DFT results

* intermetallic Sr$_{3}$Au$_{2}$Sn$_{3}$ [Cmcm, orthorhombic]: r2SCAN meta-GGA bulk elastic modulus 50 GPa
* platinum germanide Pt$_{2}$Ge$_{5}$ [C2/c, monoclinic]: r2SCAN meta-GGA bulk elastic modulus 123 GPa
* Mn$_{2}$O$_{10}$P$_{3}$ [P$\bar{1}$, triclinic]: r2SCAN+U bulk elastic modulus 44 GPa
* S$_{5}$SbSc$_{6}$ [C2/m, monoclinic]: r2SCAN meta-GGA bulk elastic modulus 96 GPa
* P$_{4}$SeY$_{5}$ [Immm, orthorhombic]: r2SCAN meta-GGA bulk elastic modulus 90 GPa
* gadolinium nickel silicide Gd$_{3}$Ni$_{6}$Si$_{2}$ [Im$\bar{3}$m, cubic]: r2SCAN meta-GGA bulk elastic modulus 122 GPa
* MgAgAs [F-43m]: r2SCAN meta-GGA bulk elastic modulus 67 GPa
* sodium osmium oxide Na$_{6}$OsO$_{6}$ [R$\bar{3}$, rhombohedral]: r2SCAN meta-GGA bulk elastic modulus 50 GPa
* intermetallic Sc$_{4}$Ag$_{2}$ZnGa [R$\bar{3}$m, rhombohedral]: r2SCAN meta-GGA bulk elastic modulus 87 GPa
* intermetallic Ba$_{3}$Zn$_{8}$ [Immm, orthorhombic]: r2SCAN meta-GGA bulk elastic modulus 37 GPa
* intermetallic Y$_{5}$ScCu$_{4}$ [P4/mmm, tetragonal]: r2SCAN meta-GGA bulk elastic modulus 66 GPa
* HgIn$_{4}$P$_{4}$S [R3m, rhombohedral]: r2SCAN+rVV10 bulk elastic modulus 69 GPa
* strontium yttrium niobium oxide Sr$_{2}$YNbO$_{6}$ [C2/m, monoclinic]: r2SCAN meta-GGA bulk elastic modulus 148 GPa
* intermetallic Ba$_{8}$Sr$_{2}$Ag [C2/m, monoclinic]: r2SCAN meta-GGA bulk elastic modulus 10 GPa
* AsIn$_{2}$P [I$\bar{4}$2d, tetragonal]: r2SCAN+rVV10 bulk elastic modulus 65 GPa
* C$_{2}$H$_{8}$N$_{2}$O$_{7}$V$_{2}$Zn$_{2}$ [P2$_{1}$, monoclinic]: r2SCAN+U+rVV10 bulk elastic modulus 47 GPa
* intermetallic Ca$_{2}$GaAl$_{3}$ [R$\bar{3}$m, rhombohedral]: r2SCAN meta-GGA bulk elastic modulus 60 GPa
* lanthanum copper tin germanide La$_{2}$Cu$_{4}$SnGe$_{3}$ [P$\bar{4}$m2, tetragonal]: r2SCAN meta-GGA bulk elastic modulus 96 GPa
* cesium potassium cadmium antimonide CsKCd$_{2}$Sb$_{2}$ [P$\bar{3}$m1, trigonal]: r2SCAN+rVV10 bulk elastic modulus 25 GPa
* calcium silver silicide CaAg$_{4}$Si$_{2}$ [Cmmm, orthorhombic]: r2SCAN meta-GGA bulk elastic modulus 88 GPa
* orthorhombic Ba1 Cu1 In1 Se3 [#63]: r2SCAN+rVV10 bulk elastic modulus 52 GPa
* F$_{3}$O$_{2}$Tc [P$\bar{1}$, triclinic]: r2SCAN+rVV10 bulk elastic modulus 17 GPa
* Sr2Ir2Cu [Immm]: r2SCAN meta-GGA bulk elastic modulus 89 GPa
* LaNi2Zn4 [P42/mnm]: r2SCAN meta-GGA bulk elastic modulus 104 GPa
* titanium niobium oxide TiNb$_{2}$O$_{7}$ [P1, triclinic]: r2SCAN meta-GGA bulk elastic modulus 167 GPa
* Ca$_{2}$Ge$_{7}$O$_{16}$ [P$\bar{4}$b2, tetragonal]: r2SCAN meta-GGA bulk elastic modulus 124 GPa
* indium telluride In$_{2}$Te [Cmcm, orthorhombic]: r2SCAN+rVV10 bulk elastic modulus 35 GPa
* intermetallic Sr$_{2}$Au$_{2}$In [C2/c, monoclinic]: r2SCAN meta-GGA bulk elastic modulus 47 GPa
* calcium bismuth tantalum oxide Ca$_{2}$BiTaO$_{6}$ [Cmc2$_{1}$, orthorhombic]: r2SCAN meta-GGA bulk elastic modulus 61 GPa
* thallium indium iodide Tl$_{2}$In$_{3}$I$_{5}$ [C2/m, monoclinic]: r2SCAN+rVV10 bulk elastic modulus 18 GPa
* scandium nickel phosphide ScNi$_{4}$P$_{2}$ [P4$_{2}$/mnm, tetragonal]: r2SCAN meta-GGA bulk elastic modulus 194 GPa
* lanthanum iron iodide La$_{2}$Fe$_{2}$I [P6$_{3}$/mmc, hexagonal]: r2SCAN+rVV10 bulk elastic modulus 50 GPa